Computed values

Ba3CaO4 (Cmmm), keeping the Sr3CaO4 lattice by HSE => theoretical band gap 2.31 eV
CoNi5 (P4/mmm), -1.6% uniaxial strain along [110] by HSE03 => electronic density of states near the Fermi level (within about 0.2 eV) 0.445 states/eV per atom, electron spin polarization in an energy window around EF -56.83 %, max. atomic spin moment ms 2.205 Bohr magnetons
Ge2Sn2S3Se (Pm) by WC (remark: doubtful: it includes the strain energy of another functional's geometry) => heat of formation -0.36 eV per atom
ZrTaSi (Imma) by HSE => heat of formation -0.52 eV per atom
TiSi3C4 (P-4m2) by N12-SX => theoretical smallest direct gap 2.113 eV
VIrPb (F-43m) by HSE => volume 19.2 Å^3/atom
magnesite (MgCO3) (R-3c) by WC => effective mass of electrons 1.20 mₑ
CV2 (P-3m1) by GGA-PBEsol => electronic density of states near the Fermi level (within about 0.4 eV) 0.631 states/eV per atom, direction-averaged ωp 2.477 eV, in-plane Drude plasma frequency 2.436 eV, ωp ∥ c 2.556 eV, directionally averaged resistivity–mean free path product 23.55 10⁻¹⁶ Ω m², resistivity–mean free path product in the basal plane 24.51 10⁻¹⁶ Ω m²
InGa2Sb3 (I-4m2) by HISS => theoretical smallest direct gap 0.722 eV
BNbO4 (I-4) by SCAN => effective mass of electrons 2.63 mₑ
CdAg2ZrS4 (I-4) by WC => theoretical smallest direct gap 1.857 eV
Rb2KTlI4 (P2/m) by HSE => cell length a 8.923 Å, lattice constant b 5.151 Å, length of lattice vector c 8.927 Å, mass per unit volume 3.957 g/cm³, mean distance to the closest neighbouring atom 3.616 Å, conventional unit cell angle β 109.4 deg